DFT results

[PBE] MgSiO3 (R32, no. 155): lattice constant a = 4.900 Å, lattice constant c = 12.90 Å
[PBE] WVO4 (Cmmm): density of states within about 0.2 eV of the Fermi level = 0.442 states/eV per atom, spin polarisation near the Fermi level = 59.08 %, shear modulus (Hill average) = 111.4 GPa, Young's modulus (Hill average) = 285.6 GPa, largest spin moment on one atom = 1.675 μB
[r2SCAN] lutetium gallium oxide (Lu3GaO6) (R-3, no. 148), neutral Ga monovacancy (site 2 of 2), 40-atom cell, from the pure elements: formation energy = 9.89 eV
[AM05] ZrTi3Ge4Si4 (C222, no. 21): calculated band gap = 0.00 eV
[r2SCAN] hafnium zirconium nitride (Hf5ZrN6) (P-6m2, no. 187), neutral Hf monovacancy (site 3 of 3), 48-atom cell: density of states within about 0.4 eV of the Fermi level = 0.236 states/eV per atom
[SevenNet-l3i5 (machine-learned potential)] PdSe2 (Pa-3), Ag substituting for Pd, 1 in 8: substitution energy = 0.53 eV
[MACE-MPA-0 (machine-learned potential)] YSc3In2N6 (Pmmm): shear modulus (Hill average) = 117.2 GPa, Young's modulus (Hill average) = 288.4 GPa, highest zone-centre vibration of the computed cell = 583.2 cm⁻¹, energy of mixing from Sc2InN3 and Y2InN3 in the Pmmm structure = 35.85 meV/atom, Poisson's ratio (Hill average) = 0.230, longitudinal speed of sound in a polycrystal = 7.511 km/s
[BKS (force field)] stishovite (SiO2), (100) surface plane, 14.7 Å film: surface energy = 3.05 J/m²; vs measured: SiO2 (phase not stated): mean surface energy = 0.287 J/m² (surface free energy in vacuo)
[PBEsol] cerium iron silicide (CeFeSi) (P4/nmm, no. 129), (100) surface plane, 8.0 Å film: largest spin moment on one atom = 0.000 μB
[PBE] zirconium tantalum carbide (ZrTa2C3) (Immm, no. 71), (010) surface plane, 9.1 Å film: surface energy = 1.47 J/m²
[PET-OMat-S (machine-learned potential)] magnesium cadmium oxide (Mg4CdO5) (Immm, no. 71): volume = 10.6 Å³ per atom
[r2SCAN] intermetallic IrNiGaBi (Pmn2_1, no. 31): density of states within about 0.2 eV of the Fermi level = 0.486 states/eV per atom
[PBE0@PBE] SnSi3O8 (C2, no. 5), neutral O monovacancy (site 3 of 4), 24-atom cell: calculated widest gap near the Fermi level = 5.244 eV, calculated gap between filled and empty levels = 5.244 eV
[PBE+D3] Sn4S6TeSe (Cm, no. 8): electron effective mass = 0.37 electron masses
[PBEsol] intermetallic PrPt4In (F-43m, no. 216), Pb atom occupying an In lattice site, 1 in 4: lattice constant a = 7.588 Å, mean distance from the doped site to its 16 nearest neighbours = 3.194 Å, change in volume per atom = 0.651 %
[MACE-MPA-0 (machine-learned potential)] Hf2ZrCN2 (P-3m1, no. 164): formation energy = -1.56 eV per atom
[PBEsol] Pb, (0001) surface slab, about 12 Å thick, with Sn for the outermost Pb: density of states within about 0.2 eV of the Fermi level = 0.544 states/eV per atom
[PBE] beryllium iron nickel silicide (BeFeNiSi) (F-43m, no. 216), (110) surface plane, 3.8 Å film (remark: doubtful): density of states within about 0.2 eV of the Fermi level = 0.974 states/eV per atom
[r2SCAN] Cd5Zn2SSe6 (R3m, no. 160): lattice constant a = 4.207 Å, lattice constant c = 72.75 Å
[LDA] Fe2Ni (P-3m1), (10-10) surface, 13.5 Å film: mean distance to the nearest neighbour = 2.325 Å, distance between the film's outermost nuclei = 12.10 Å, shortest distance between two atoms = 2.250 Å
[PBE] intermetallic In2Sn (C2/m, no. 12), (010) surface plane, 6.7 Å film (remark: doubtful: it includes the strain energy of another functional's geometry): surface energy = 0.28 J/m²
[LDA] Ta2W2Se5Te3 (P3m1, no. 156), As atom occupying a Se lattice site (site 2 of 5), 1 in 15 (remark: doubtful): density of states within about 0.4 eV of the Fermi level = 0.473 states/eV per atom
[PBE+D3] magnesium cadmium zinc oxide (MgCdZn2O4) (P3m1, no. 156), (11-20) surface plane, 5.0 Å film: electron affinity = 3.75 eV
[MACE-MPA-0 (machine-learned potential)] orthorhombic SrCuO2, (001) surface plane, 8.0 Å film: surface energy = 0.77 J/m²